DFT results

Crystal	Space group	System	Method	Distance from B to its farthest first-shell neighbor [Å]	out-of-plane strain ε⊥ for the (100) orientation [%]
MnB4	Immm	+1.2% biaxial strain in the (100) plane	PBEsol	2.185	-0.510